Relaxed structures from a DFT study of Ga on Si's site near the interface of SiO2 on Si(001) (model 3)

They can include metastable forms and reference structures, such as a clean host or a free molecule. Learned potentials proposed many of the starting structures, and made any amorphous part.

A periodic cell (GaH6O69Si132, charge -1), relaxed in r2SCAN:
208
Lattice="10.8886 0 0 0 10.8886 0 0.5359 0.1607 30.0152" pbc="T T T"
O 8.197 2.885 0.012
O 2.839 8.203 0.144
Si 6.979 1.774 0.257
Si 4.369 4.157 0.619
Si 1.693 7.111 0.588
Si 3.965 9.364 0.579
Si 1.311 1.29 0.741
Si 9.371 3.778 0.747
Si 7.463 7.348 0.763
Si 9.232 8.975 0.772
O 7.637 0.505 1.012
Si 2.784 5.402 1.835
Si 5.573 8.195 1.924
Si 5.655 2.792 1.977
Si 8.323 5.499 1.965
Si 0.155 8.146 2.003
Si 2.825 10.891 1.99
Si 10.84 2.573 2.126
Si 8.385 10.601 2.216
Si 4.217 6.739 3.241
Si 4.245 1.375 3.285
Si 1.438 4.042 3.276
Si 6.974 4.126 3.368
Si 9.722 6.749 3.384
Si 1.465 9.552 3.373
Si 9.605 1.227 3.529
Si 6.824 9.452 3.483
Si 2.862 8.126 4.639
Si 2.848 2.711 4.651
Si 0.163 5.39 4.736
Si 5.552 5.435 4.7
Si 8.291 8.096 4.736
Si 8.27 2.709 4.753
Si 0.138 10.824 4.829
Si 5.528 10.911 4.752
Si 1.508 1.357 6.084
Si 6.904 1.364 6.11
Si 9.669 4.042 6.094
Si 4.194 4.069 6.053
Si 1.52 6.786 6.059
Si 6.92 6.764 6.097
Si 4.173 9.502 6.061
Si 9.628 9.468 6.124
Si 5.547 2.725 7.444
Si 2.862 5.434 7.441
Si 8.293 5.4 7.44
Si 0.134 8.118 7.438
Si 5.56 8.164 7.431
Si 2.835 10.863 7.44
Si 0.139 2.693 7.459
Si 8.279 10.876 7.454
Si 9.651 1.339 8.827
Si 4.193 1.354 8.784
Si 1.502 4.063 8.803
Si 6.932 4.062 8.814
Si 4.217 6.801 8.816
Si 9.662 6.761 8.793
Si 1.469 9.503 8.801
Si 6.906 9.527 8.81
Si 8.286 8.134 10.119
Si 2.867 2.711 10.168
Si 8.285 2.708 10.192
Si 5.593 5.439 10.171
Si 11.023 5.407 10.156
Si 2.84 8.168 10.172
Si 5.543 10.915 10.155
Si 11.014 10.858 10.178
Si 1.511 1.34 11.518
Si 6.874 1.38 11.548
Si 4.24 4.076 11.535
Si 9.67 4.073 11.544
Si 1.496 6.76 11.515
Si 6.958 6.799 11.532
Si 9.619 9.48 11.493
Si 4.186 9.573 11.523
Si 10.958 8.078 12.831
Si 5.577 8.211 12.816
Si 8.213 10.83 12.812
Si 11.056 2.699 12.862
Si 2.906 5.443 12.89
Si 8.32 5.443 12.921
Si 2.848 10.914 12.948
Si 5.564 2.767 12.984
Si 9.595 1.305 14.07
Si 1.427 9.427 14.131
Si 1.56 4.051 14.227
Si 4.277 6.883 14.208
Si 6.965 4.155 14.349
Si 9.66 6.785 14.332
Si 6.884 9.516 14.256
Si 4.201 1.406 14.377
Si 10.884 10.748 15.389
Si 8.379 2.672 15.534
Si 2.815 8.172 15.525
Si 11.102 5.39 15.594
Si 8.26 8.19 15.643
Si 5.765 5.762 15.659
Si 5.582 10.902 15.674
Si 3.053 2.976 15.751
O 1.066 0.877 16.106
Si 10.113 3.644 16.783
Si 7.266 1.15 16.927
Si 4.22 4.628 16.872
Si 1.791 6.562 16.898
Si 4 9.638 16.888
Si 9.402 9.756 16.903
Si 0.83 2.011 17.239
O 2.346 2.607 17.243
Si 6.907 7.142 17.262
O 3.011 5.603 17.432
O 8.346 10.906 17.437
H 3.087 10.573 17.603
O 5.011 4.001 18.149
O 6.75 1.995 18.226
H 9.717 4.018 18.153
O 1.075 7.21 18.209
O 9.993 8.997 18.231
Si 5.378 8.56 18.389
O 11.212 1.241 18.564
Si 6.315 3.407 18.887
O 7.559 4.458 18.882
O 9.558 6.439 18.939
Si 10.615 7.679 18.957
Si 7.981 6.024 19.127
O 5.994 9.841 19.237
O 4.757 7.543 19.526
Si 10.93 1.253 20.154
O 5.87 3.132 20.397
O 9.338 1.196 20.495
O 11.03 8.129 20.451
O 0.685 2.61 20.717
O 7.715 6.313 20.712
Si 5.661 10.426 20.723
O 0.703 10.776 20.74
O 4.671 0.812 20.751
O 3.276 2.986 20.979
Si 4.56 7.693 21.138
Si 4.729 2.359 21.238
O 1.627 4.975 21.443
Si 10.927 9.444 21.393
O 7.046 10.924 21.362
O 3.037 7.287 21.488
O 4.923 9.227 21.533
Si 8.604 0.281 21.633
Si 1.819 3.356 21.59
O 9.348 9.73 21.634
O 5.526 6.71 21.962
Si 7.009 6.115 22.171
Si 2.355 6.099 22.356
O 6.954 4.559 22.623
O 5.191 2.54 22.777
O 0.785 9.178 22.785
O 8.777 1.008 23.05
O 1.618 2.82 23.094
O 3.517 5.328 23.168
O 7.73 6.952 23.345
O 1.343 6.715 23.44
Si 6.19 3.515 23.616
H 2.049 3.262 23.836
Si 0.654 8.078 23.962
O 10.011 7.748 24.24
O 7.218 2.586 24.428
Si 8.092 1.224 24.503
O 5.345 4.379 24.689
Si 3.949 5.187 24.72
Si 8.571 7.232 24.706
O 7.206 10.806 24.856
O 2.736 4.276 25.319
O 1.345 8.639 25.283
O 4.122 6.639 25.397
O 9.307 1.471 25.538
O 8.729 5.833 25.53
O 7.931 8.371 25.64
O 5.455 8.958 25.788
H 2.752 10.674 25.829
Si 6.943 9.635 25.984
O 0.696 2.767 26.144
Si 2.105 9.501 26.424
Si 4.56 7.794 26.472
Si 1.955 3.671 26.607
Si 10.117 2.28 26.666
O 9.306 3.647 27.024
Si 8.886 5.219 27.023
O 3.217 8.49 27.054
O 2.976 2.745 27.421
O 5.009 4.438 27.41
O 7.188 10.262 27.422
O 5.39 1.745 27.477
O 1.492 4.942 27.48
O 1.013 9.99 27.514
O 5.396 7.035 27.642
O 7.473 5.364 27.776
O 10.035 6.079 27.814
O 10.32 1.239 27.906
Si 4.502 2.964 27.938
Si 5.915 5.582 28.124
Ga 6.363 0.587 28.544
Si 0.509 5.604 28.566
Si 11.008 10.807 28.583
O 1.341 6.786 29.294
H 7.726 7.259 29.348
O 9.946 9.782 29.268
O 5.128 10.319 29.366
O 4.432 3.176 29.559
O 10.967 4.473 29.636
O 5.738 5.436 29.74
O 1.04 0.38 29.821
H 2.44 2.455 29.875

A periodic cell (GaH6O69Si132, charge -1), relaxed in HSE06:
208
Lattice="10.8886 0 0 0 10.8886 0 0.5359 0.1607 30.0152" pbc="T T T"
O 2.756 8.157 0.252
O 8.341 2.791 0.359
Si 4.406 4.136 0.626
Si 3.881 9.314 0.613
Si 1.599 7.084 0.666
Si 1.318 1.308 0.771
Si 7.259 1.627 0.805
Si 7.465 7.41 0.812
Si 9.145 9.147 0.793
Si 9.476 3.827 0.903
Si 2.809 5.408 1.872
Si 5.561 8.237 1.942
Si 2.826 0.02 2.018
Si 8.341 5.563 2.024
Si 0.069 8.228 2.031
Si 5.672 2.814 2.081
Si 8.291 10.891 2.134
Si 0.061 2.627 2.229
Si 4.226 1.407 3.343
Si 4.22 6.778 3.269
Si 1.501 4.095 3.364
Si 6.981 4.195 3.427
Si 9.708 6.821 3.441
Si 1.451 9.58 3.395
Si 6.834 9.581 3.417
Si 9.632 1.281 3.56
Si 2.864 2.746 4.724
Si 5.554 5.496 4.742
Si 2.855 8.16 4.656
Si 8.262 8.196 4.722
Si 5.532 0.06 4.774
Si 8.288 2.759 4.779
Si 0.169 5.447 4.766
Si 0.143 10.862 4.855
Si 1.506 1.389 6.117
Si 6.914 1.407 6.123
Si 4.214 4.111 6.093
Si 9.68 4.09 6.117
Si 1.526 6.827 6.088
Si 6.921 6.843 6.105
Si 4.176 9.534 6.072
Si 9.622 9.513 6.136
Si 8.294 5.457 7.437
Si 11.016 8.156 7.446
Si 0.137 2.729 7.479
Si 5.563 2.76 7.465
Si 2.864 5.468 7.462
Si 5.553 8.205 7.451
Si 2.841 10.893 7.453
Si 8.28 10.916 7.467
Si 4.201 1.384 8.79
Si 9.649 1.373 8.838
Si 1.505 4.092 8.814
Si 6.944 4.105 8.815
Si 4.218 6.833 8.83
Si 9.665 6.795 8.799
Si 1.469 9.534 8.804
Si 6.907 9.564 8.818
Si 8.284 8.162 10.118
Si 5.543 0.054 10.159
Si 2.869 2.735 10.168
Si 8.285 2.741 10.192
Si 11.022 5.434 10.157
Si 5.594 5.464 10.171
Si 2.833 8.193 10.174
Si 11.013 10.884 10.176
Si 1.513 1.359 11.51
Si 6.876 1.406 11.545
Si 4.244 4.095 11.529
Si 9.672 4.096 11.538
Si 1.496 6.78 11.513
Si 6.959 6.821 11.524
Si 9.622 9.502 11.487
Si 4.183 9.595 11.514
Si 11.052 2.713 12.844
Si 10.956 8.095 12.822
Si 5.571 8.225 12.796
Si 8.214 10.847 12.801
Si 2.904 5.456 12.877
Si 8.316 5.457 12.907
Si 2.844 10.929 12.936
Si 5.559 2.78 12.976
Si 9.6 1.319 14.056
Si 1.429 9.441 14.118
Si 1.556 4.057 14.202
Si 4.274 6.896 14.187
Si 6.88 9.522 14.231
Si 6.964 4.164 14.328
Si 9.656 6.793 14.311
Si 4.197 1.411 14.361
Si 10.876 10.751 15.372
Si 8.374 2.679 15.51
Si 2.816 8.179 15.506
Si 11.099 5.391 15.559
Si 5.755 5.762 15.629
Si 8.243 8.184 15.615
Si 5.577 10.897 15.646
Si 3.036 2.975 15.727
O 1.052 0.856 16.121
Si 10.113 3.645 16.749
Si 4.205 4.627 16.834
Si 7.258 1.143 16.888
Si 1.784 6.561 16.86
Si 4.014 9.627 16.875
Si 9.385 9.746 16.867
Si 0.821 2.011 17.23
O 2.333 2.608 17.216
Si 6.904 7.12 17.23
O 3.003 5.606 17.392
O 8.339 10.903 17.394
H 3.109 10.56 17.599
O 4.999 3.994 18.103
H 9.72 4.034 18.115
O 6.719 1.975 18.18
O 1.056 7.2 18.165
O 9.977 8.977 18.186
Si 5.388 8.532 18.372
O 11.207 1.269 18.57
Si 6.288 3.383 18.845
O 7.543 4.419 18.829
O 9.545 6.423 18.902
Si 10.599 7.665 18.914
Si 7.977 5.979 19.078
O 6.007 9.802 19.227
O 4.779 7.51 19.507
Si 10.915 1.236 20.154
O 5.823 3.102 20.346
O 11.023 8.113 20.403
O 9.324 1.163 20.488
O 4.666 0.765 20.713
O 0.653 2.584 20.748
O 7.709 6.23 20.663
Si 5.661 10.386 20.707
O 0.688 10.752 20.72
O 3.244 2.928 20.979
Si 4.585 7.648 21.118
Si 4.706 2.311 21.201
Si 10.92 9.412 21.361
O 7.039 10.887 21.357
O 1.609 4.933 21.482
O 3.073 7.21 21.461
O 4.923 9.186 21.513
Si 8.599 0.235 21.618
Si 1.801 3.313 21.613
O 9.341 9.687 21.601
O 5.562 6.683 21.949
Si 7.025 6.032 22.126
Si 2.39 6.05 22.359
O 6.928 4.484 22.587
O 5.187 2.468 22.734
O 0.776 9.132 22.75
O 8.795 0.937 23.043
O 1.612 2.76 23.108
O 3.537 5.234 23.144
O 7.814 6.826 23.277
O 1.455 6.722 23.474
Si 6.179 3.434 23.581
H 2.014 3.201 23.863
Si 0.69 8.058 23.953
O 10.071 7.63 24.214
O 7.209 2.504 24.386
Si 8.102 1.161 24.487
Si 8.625 7.117 24.645
O 5.335 4.272 24.672
Si 3.945 5.084 24.698
O 7.219 10.738 24.835
O 2.729 4.204 25.323
O 1.311 8.7 25.272
O 4.101 6.53 25.369
O 9.304 1.44 25.527
O 8.755 5.749 25.513
O 7.95 8.277 25.516
O 5.446 8.812 25.631
H 2.8 10.659 25.842
Si 6.925 9.49 25.86
O 0.701 2.743 26.16
Si 4.556 7.698 26.404
Si 2.134 9.49 26.422
Si 1.968 3.626 26.635
Si 10.12 2.241 26.661
O 9.303 3.594 27.038
Si 8.908 5.169 27.019
O 3.235 8.43 26.984
O 7.086 10.007 27.343
O 3.002 2.713 27.447
O 5.088 4.337 27.418
O 5.373 1.646 27.524
O 1.522 4.888 27.528
O 5.393 6.956 27.582
O 1.104 9.984 27.568
O 7.507 5.36 27.782
O 10.068 6.026 27.788
O 10.351 1.192 27.874
Si 4.53 2.898 27.976
Si 5.942 5.529 28.11
Ga 6.146 0.246 28.395
Si 0.513 5.56 28.588
Si 11.045 10.798 28.594
O 9.976 9.764 29.245
O 1.31 6.746 29.342
O 4.9 10.154 29.28
H 7.753 7.284 29.398
O 7.289 1.028 29.538
O 4.465 3.138 29.591
O 10.945 4.456 29.666
O 5.743 5.414 29.725
O 0.996 0.421 29.87
H 2.453 2.448 29.882

A periodic cell (GaH6O69Si132, net moment 1 μB), relaxed in HSE06:
208
Lattice="10.8886 0 0 0 10.8886 0 0.5359 0.1607 30.0152" pbc="T T T"
O 2.751 8.163 0.262
O 8.347 2.786 0.376
Si 4.412 4.131 0.602
Si 1.594 7.086 0.646
Si 3.882 9.318 0.602
Si 1.314 1.302 0.742
Si 7.262 1.627 0.791
Si 7.454 7.404 0.788
Si 9.13 9.142 0.761
Si 9.484 3.834 0.894
Si 2.817 5.409 1.882
Si 5.562 8.235 1.943
Si 2.823 0.028 2.014
Si 8.333 5.568 2.022
Si 0.058 8.235 2.034
Si 5.664 2.812 2.099
Si 8.297 10.878 2.15
Si 0.079 2.63 2.219
Si 4.222 1.401 3.346
Si 4.218 6.784 3.264
Si 1.504 4.099 3.364
Si 6.979 4.199 3.42
Si 9.702 6.824 3.439
Si 1.45 9.584 3.38
Si 6.832 9.576 3.42
Si 9.635 1.297 3.542
Si 2.863 2.748 4.734
Si 2.852 8.164 4.665
Si 8.262 8.194 4.736
Si 5.531 0.06 4.784
Si 8.288 2.765 4.789
Si 0.168 5.451 4.769
Si 5.55 5.502 4.751
Si 0.14 10.863 4.855
Si 1.502 1.39 6.117
Si 6.915 1.407 6.125
Si 4.214 4.114 6.096
Si 9.681 4.096 6.121
Si 1.523 6.829 6.09
Si 6.919 6.843 6.113
Si 4.175 9.535 6.077
Si 9.621 9.517 6.138
Si 8.295 5.458 7.449
Si 0.135 2.731 7.488
Si 5.564 2.763 7.474
Si 2.862 5.47 7.472
Si 5.55 8.205 7.463
Si 11.018 8.159 7.455
Si 2.839 10.895 7.462
Si 8.279 10.919 7.478
Si 4.199 1.387 8.794
Si 9.649 1.375 8.846
Si 1.505 4.093 8.82
Si 6.944 4.106 8.824
Si 4.216 6.833 8.838
Si 9.665 6.799 8.806
Si 1.47 9.535 8.812
Si 6.906 9.564 8.824
Si 8.283 8.164 10.128
Si 5.542 0.056 10.167
Si 2.869 2.737 10.178
Si 8.285 2.743 10.204
Si 11.022 5.437 10.165
Si 5.593 5.465 10.181
Si 2.833 8.194 10.186
Si 11.013 10.885 10.186
Si 1.514 1.36 11.517
Si 4.244 4.096 11.537
Si 9.672 4.098 11.547
Si 1.496 6.78 11.521
Si 6.959 6.821 11.532
Si 9.622 9.503 11.495
Si 4.183 9.597 11.523
Si 6.874 1.407 11.552
Si 10.955 8.095 12.831
Si 5.571 8.226 12.805
Si 8.212 10.848 12.808
Si 11.052 2.714 12.854
Si 2.904 5.457 12.887
Si 8.316 5.459 12.916
Si 2.845 10.93 12.945
Si 5.559 2.781 12.985
Si 9.597 1.319 14.062
Si 1.43 9.441 14.124
Si 1.557 4.057 14.211
Si 4.275 6.896 14.195
Si 6.881 9.522 14.239
Si 6.965 4.165 14.337
Si 9.657 6.794 14.32
Si 4.198 1.412 14.369
Si 10.877 10.753 15.377
Si 8.375 2.68 15.518
Si 2.817 8.18 15.512
Si 11.099 5.391 15.568
Si 5.757 5.763 15.636
Si 8.246 8.186 15.623
Si 3.037 2.975 15.736
Si 5.577 10.898 15.652
O 1.056 0.868 16.108
Si 10.114 3.645 16.759
Si 4.207 4.628 16.843
Si 7.258 1.144 16.896
Si 1.785 6.562 16.868
Si 4.013 9.63 16.88
Si 9.389 9.748 16.878
Si 0.823 2.008 17.233
O 2.335 2.606 17.221
Si 6.906 7.121 17.236
O 3.004 5.607 17.395
O 8.34 10.904 17.397
H 3.105 10.566 17.596
O 5 3.995 18.109
H 9.719 4.035 18.122
O 6.718 1.976 18.184
O 1.058 7.204 18.169
O 9.979 8.977 18.193
Si 5.388 8.534 18.376
O 11.204 1.25 18.56
O 7.544 4.419 18.831
Si 6.29 3.383 18.853
O 9.548 6.423 18.901
Si 10.601 7.664 18.922
Si 7.981 5.978 19.082
O 6.008 9.803 19.228
O 4.775 7.508 19.503
Si 10.917 1.228 20.148
O 5.824 3.101 20.353
O 11.025 8.11 20.411
O 9.326 1.156 20.485
O 4.669 0.761 20.721
O 0.655 2.583 20.727
O 7.713 6.232 20.665
Si 5.664 10.382 20.712
O 0.693 10.75 20.722
O 3.245 2.924 20.983
Si 4.583 7.643 21.114
Si 4.707 2.307 21.206
Si 10.927 9.412 21.367
O 7.043 10.88 21.36
O 1.609 4.93 21.472
O 3.069 7.21 21.457
O 4.929 9.178 21.515
Si 8.603 0.232 21.618
Si 1.797 3.309 21.601
O 9.349 9.687 21.614
O 5.554 6.668 21.939
Si 7.02 6.028 22.122
Si 2.387 6.046 22.349
O 6.934 4.481 22.588
O 5.188 2.467 22.74
O 0.787 9.131 22.755
O 8.795 0.943 23.042
O 1.59 2.758 23.097
O 3.537 5.231 23.135
O 7.795 6.83 23.279
O 1.457 6.713 23.474
Si 6.183 3.433 23.58
H 2.011 3.191 23.845
Si 0.69 8.048 23.946
O 10.068 7.622 24.196
O 7.209 2.505 24.395
Si 8.103 1.163 24.483
Si 8.623 7.115 24.632
O 5.34 4.278 24.671
Si 3.949 5.087 24.684
O 7.225 10.738 24.842
O 2.737 4.206 25.32
O 1.295 8.678 25.283
O 4.103 6.531 25.365
O 9.304 1.438 25.53
O 8.755 5.744 25.503
O 7.96 8.271 25.521
O 5.454 8.813 25.635
H 2.787 10.652 25.823
Si 6.937 9.484 25.855
O 0.705 2.742 26.155
Si 4.558 7.699 26.396
Si 2.13 9.481 26.41
Si 1.975 3.624 26.621
Si 10.123 2.243 26.651
O 9.311 3.596 27.044
Si 8.91 5.169 27.004
O 3.24 8.433 26.983
O 7.1 9.993 27.347
O 3.006 2.709 27.44
O 5.093 4.334 27.418
O 5.385 1.647 27.523
O 1.53 4.88 27.529
O 5.39 6.956 27.583
O 1.113 9.982 27.572
O 7.514 5.361 27.782
O 10.069 6.031 27.779
O 10.358 1.2 27.877
Si 4.532 2.895 27.962
Si 5.947 5.531 28.096
Ga 6.152 0.238 28.369
Si 0.514 5.561 28.567
Si 11.043 10.797 28.578
O 9.962 9.764 29.225
O 1.311 6.748 29.331
O 4.905 10.159 29.278
H 7.735 7.279 29.377
O 7.279 1.015 29.548
O 4.46 3.132 29.586
O 10.943 4.469 29.662
O 5.751 5.41 29.72
H 2.441 2.425 29.832
O 0.973 0.4 29.885
